DFT results

Task: estimate the LDA result for rhombohedral Ga4Te2SeS (R3m).
Answer: energy of formation -0.41 eV/atom